Calculated properties

C1 Ta1 [No. 225], randomly placed Ti atoms on Ta sites, 12.0 per 100 lattice sites, or 24% of the Ta sites, atoms at rest, averaged over directions by LDA + Kubo-Greenwood on PBEsol geometries (remark: not checked against measurements) → residual resistivity 3.7 μΩ cm, residual resistivity per defect concentration 0.31 μΩ cm per % of sites
thermal ALD of IrSi on Si-terminated IrSi(011) (axes b < a < c) from Ir(Me-amd)(CO)2, then SiHCl3, then H2, doses: 10 Pa for 2 s then 100 Pa for 10 s then 100 Pa for 10 s, with 5 s purges, Me-amd: N,N'-dimethylacetamidinate by a mean-field microkinetic model on optB88-vdW//rev-vdW-DF2 (worse than guessing on published processes) (remark: this model missed its lab check; growth from the precursor alone may be false; the precursor already loosens a ligand as it lands; the model has no sink for the precursor's carbon, so any that stays limits growth; no growth of IrSi, with solid C favoured; that may be false, as this functional puts deposition too far uphill; not yet steady) → net Ir growth per cycle (100 °C) 0.0074 atoms/nm², net Si growth per cycle (100 °C) 0.00 atoms/nm²
Y,Ti-codoped polar orthorhombic (Pca2_1) HfO2 with Y on 6.25% and Ti on 3.12% of the cation sites and compensating vacancies on 1.56% of the O sites, stress-free, one quasi-random Hf29Y2TiO63 cell, uniform polarization reversal with the polar and spacer layers swapping roles by r2SCAN+rVV10 (remark: not checked against measurements) → energy of the reversed state relative to the start, with the dopants left in place 7.0 meV per formula unit, spontaneous polarization (half the charge switched along c) 49.7 μC/cm²
chlorine-containing Σ = 3 (112)[1-10] symmetrical tilt boundary in face-centred cubic Rh, substituting for Rh, 2.83 solute atoms per nm² by PBEsol + Landauer transport (remark: the same calculation in r2SCAN missed its lab check on pure metals' clean boundaries; may not be converged) → specific resistance added to the clean boundary's 0.109 fΩ m², specific resistance 0.494 fΩ m², mean electron reflection probability 53.2 %, Landauer conductance per area 1.076 ×10¹⁵ S/m²
hydroxylated m-ZrO2(-111) surface (4.5 bridging OH/nm²), HfCl4 adsorbed on a full inhibitor layer of butanethiol (bound by BuSH + OH* → C4H9S* + H2O; 3.0 per nm²), 1.33 nm² cell by rev-vdW-DF2//r2SCAN+rVV10 (remark: not checked against measurements) → molecular adsorption energy (negative if bound) -2.16 eV
amorphous In2O3, O atom (neighbours In at 2.04 Å (which has 4 O), In at 2.09 Å (5 O), In at 2.14 Å (4 O)), defect-free, quenched sample 3, 1 eV broadening, energy scale calibrated to ZnO's measured peak by r2SCAN with a full core hole (remark: such values missed their lab check; a learned potential made the glass) → onset of the O K-edge absorption (where the cross-section reaches 0.25 Mb) 531.11 eV, centroid of the O K-edge absorption (over 528 to 548 eV) 537.94 eV, peak energy of the O K-edge absorption (1st of 4 peaks) 532.6 eV, peak energy of the O K-edge absorption (2nd of 4 peaks) 536.4 eV, peak energy of the O K-edge absorption (3rd of 4 peaks) 539.2 eV, peak energy of the O K-edge absorption (4th of 4 peaks) 544.8 eV
elementary step NHN* + * → NH* + N* on Ru(10-11) by harmonic transition-state theory on r2SCAN+rVV10//rev-vdW-DF2 (remark: the same calculation in rev-vdW-DF2 missed its lab check on barriers) → log10 of the forward rate constant in s⁻¹ (200 °C) 8.0, log10 of the forward rate constant in s⁻¹ (300 °C) 8.9, log10 of the forward rate constant in s⁻¹ (400 °C) 9.6, log10 of the backward rate constant in s⁻¹ (300 °C, per site at unit coverages) -8.0
gaseous WO2Me2⁻, doublet, anion of: dimethyldioxotungsten by ωB97X-D3(BJ) → zero-point energy 2.064 eV
amorphous In-Ga-Zn-O (In:Ga:Zn = 2:2:1), In atom (bonded to 6 O; 2.69 Å from the defect) at interstitial H (charge +1; as a hydroxyl; nearest metals Zn at 2.4 Å, Zn at 2.4 Å, In at 2.7 Å, In at 3.4 Å and Ga at 3.5 Å) by LAK on r2SCAN geometries (remark: such values missed their lab check, which had only other elements; a learned potential made the glass; the sign means little, as η is near 1) → quadrupole coupling C_Q of ¹¹⁵In -130 MHz
amorphous In-Ga-Zn-O (In:Ga:Zn = 1:1:2), O atom (bonded to 2 Ga and 1 Zn at 1.81 to 2.03 Å), defect-free, quenched sample 1 by DFT (r2SCAN) (remark: such values missed their lab check; a learned potential made the glass) → quadrupole coupling C_Q of ¹⁷O 5.45 MHz, field-gradient asymmetry η 0.84
Si(100)-(2×1), with one Cl on each dimer atom, reaction Cl* + Si2H6 → H* + SiH2(SiH3)Cl, 1.18 nm² cell by r2SCAN+rVV10 (remark: not checked against measurements) → reaction energy (from the separated reactants to the adsorbed products) -0.01 eV, reaction energy (from the separated reactants to the separated products) 0.00 eV, desorption energy of the gaseous product 0.01 eV
zinc-blende AlP [No. 216], Ta_i center by DFT (r2SCAN) (remark: the spin is unsure; a lower state may be missing) → unpaired electrons (charge +3) 2, unpaired electrons (charge +2) 3, unpaired electrons (charge +1) 2, unpaired electrons (charge 0) 1, local moment on the Ta atom (charge +3, in its PAW sphere) 1.04 μB, local moment on the Ta atom (charge +2, in its PAW sphere) 1.46 μB
GaF3(01-12), fivefold site, reaction Ga* + 3 F* + 2 Ga(NMe2)3(g) → Ga vacancy + 3 GaF(NMe2)2(g) at a top Ga atom (originally bonded to 5 F), 2.01 nm² cell by RPBE//r2SCAN+rVV10 (remark: r2SCAN+rVV10 missed its lab check on which materials etch) → overall reaction energy per atom removed 1.44 eV
monoclinic HfO2 [No. 14], F_i center, net spin 2 μB at charge +1 and 1 μB at charge 0, in a metastable form at charge +1 by DD-r2SCAN (remark: the same atoms are lower as another defect; the host also self-traps holes; such values missed their lab check) → vertical photoionization energy (hole release from charge +1) 2.14 eV
NiAs-type PtBi [No. 194] by DFT (r2SCAN) (remark: not checked against measurements) → squared Drude plasma energy (along a) 56.6 eV², squared Drude plasma energy (along c) 42.4 eV²
Cu atom dissolved interstitially in amorphous Al3O3N, charge +1, Fermi level at mid-gap, mean over cells' lowest sites by HSE06 on r2SCAN geometries (remark: not checked against measurements; a learned potential made the glass; the glass settled further in some cells) → solution energy (against a free Cu atom) -2.22 eV
C54 TiSi2 [Fddd], P on Ti's site by DFT (PBEsol) (remark: not checked against measurements) → change in formation energy at a hydrostatic volume change of -1.5% 55 meV, change in formation energy at a hydrostatic volume change of +1.5% -59 meV, change in formation energy at -2% biaxial strain in the (001) plane 67 meV, change in formation energy at +2% biaxial strain in the (001) plane -136 meV, change in formation energy at -1% strain under uniaxial stress along [100] -44 meV, change in formation energy at +1% strain under uniaxial stress along [100] 29 meV
pristine NiAl (110) facet, O atom (bonded to N, and to Al of the surface) of intact adsorbed N2O, coverage 1.08 per nm² by r2SCAN ΔSCF on r2SCAN+rVV10 geometries (remark: its lab check passed, but had no case like this; at best metastable, as a reacted form is lower) → core-level O 1s binding energy (from the Fermi level, calibrated to one measured line) 530.50 eV
Mo(110), with half a layer of O in threefold hollows (2×1), Ru atom (bonded to 6 C, and to 2 O and Mo of the surface) of intact adsorbed (benzene)(1,3-cyclohexadiene)ruthenium, coverage 0.89 per nm² by PBEsol ΔSCF on r2SCAN+rVV10 geometries (remark: its lab check passed, but had no case like this; partly dissociated, with a bond stretched by over 18%; its calibration, in a metal, may not carry over; at best metastable, as a reacted form is lower; less sure for a transition metal in a compound) → core-level Ru 3d5/2 binding energy (from the Fermi level, calibrated to one measured line) 279.80 eV
Al(N(CH3)2)(CH3)2(ad) → Al(CH3)2(ad) + N(CH3)2(ad) on γ-TiAl(110) (Al termination) by rev-vdW-DF2 (remark: this method missed its lab check; further bonds break past the saddle) → activation barrier from the adsorbed reactant 0.69 eV, energy of the transition state relative to the gas-phase reactant -1.06 eV
amorphous In-Ga-Zn oxide (In:Ga:Zn = 3:1:2), O atom (bonded to 1 In and 3 Zn at 1.91 to 2.28 Å), defect-free, quenched sample 2 by HSE06 on r2SCAN geometries (remark: such values missed their lab check; a learned potential made the glass; the sign means little, as η is near 1) → quadrupole coupling C_Q of ¹⁷O -2.33 MHz
Pd(110) slab, initially bare, with Cl surface coverage of 2.3 atoms per square nanometre, 0.86 nm² cell by RPBE//r2SCAN+rVV10 (remark: its electronic state is in doubt; r2SCAN+rVV10 missed its lab check on level shifts; r2SCAN+rVV10's magnetism here may be an artefact) → work function 5.23 eV, change in work function from the unmodified surface 0.67 eV
low-density a-InGaZnO4 model with ρ = 5.24 g·cm⁻³, O atom (bonded to 1 In, 1 Ga and 1 Zn; 3.47 Å from the defect) at interstitial H (charge -1; as H on metal; nearest metals Ga at 1.6 Å, Zn at 3.1 Å, Zn at 3.2 Å, Ga at 3.2 Å and Zn at 3.3 Å) by DFT (r2SCAN) (remark: such values missed their lab check; a learned potential made the glass; usually not the lowest form at this charge) → quadrupole coupling C_Q of ¹⁷O 5.40 MHz, field-gradient asymmetry η 0.61
H_i near the a-Al2O3/a-InGaZnO4 interface, 0.5 Å into the amorphous InGaZnO4 from interface 1, bonded to 1 O at charge +1, bonded to 1 Ga + 1 Zn at charge -1 by HISS (remark: one site in one model; one charge is only metastable; the same calculation in HSE06 missed its lab check) → transition level above valence band of amorphous InGaZnO4 (+1/0) 6.68 eV, transition level above valence band of amorphous InGaZnO4 (+1/-1) 4.54 eV